Computed values

When a Se atom occupying a N lattice site (SeN) (site 2 of 6) in Al1 B5 N6 [Cm] (1 out of 18) is calculated with rVV10, the substitution energy E$_{sub}$ is 4.85 eV.

When the (001) orthorhombic dinickel germanide surface (7.3 Å thick layer) is calculated with GGA-PBE, the average distance from each atom to its closest neighbor is 2.390 angstrom, the extent of the slab's atomic coordinates along the surface normal is 5.970 angstrom and the closest atom–atom distance is 2.271 angstrom.